1. orthorhombic Zn<sub>2</sub>Cd<sub>2</sub>STe<sub>3</sub> [Cmm2]: DFT (LDA) theoretical E<sub>gap</sub> 0.44 eV
2. rhombohedral BaO<sub>2</sub>F [R3m]: DFT (r2SCAN) electronic DOS in a window of about ±0.4 eV centered on the Fermi energy 0.837 states/eV per atom
3. VIn2AlO6 [R3], neutral V-on-In antisite (site 2 of 2), 40-atom cell, from the pure elements: DFT (PBEsol) E<sub>form</sub> -1.49 eV
4. AlBN2 [P-4m2], neutral N vacancy (next to 4 B), 32-atom cell, from the pure elements: MS1 (remark: doubtful: it includes the strain energy of another functional's geometry) E<sub>form</sub> 6.52 eV
5. tetragonal K<sub>2</sub>Mg<sub>2</sub>AsBi [P4mm]: DFT (LDA) (remark: doubtful) hole effective mass (harmonic mean over directions) 0.464 m0
6. monoclinic Cd<sub>2</sub>Zn<sub>2</sub>SeTe<sub>3</sub> [Pm], O<sub>i</sub><sup>0</sup>, 32-atom host supercell, chemical potentials taken from the elemental phases: DFT (PBEsol) E<sub>form</sub> -0.37 eV
7. orthorhombic Cu<sub>3</sub>PSe<sub>4</sub> [Pmn2<sub>1</sub>], Ag<sub>Cu</sub> (site 1 of 2), 1 out of 12: DFT (r2SCAN) a 7.761 Å, unit cell dimension b 6.670 Å, c-axis length 6.409 Å, doped-site bond distance d<sub>avg</sub>, averaged over the 4 nearest neighbours 2.620 Å, volume change per atom 1.674 %
8. tetragonal LaZrAs(100) surface [P4/nmm], slab thickness = 10.4 Å: DFT (r2SCAN) surface energy per unit area 1.30 J m-2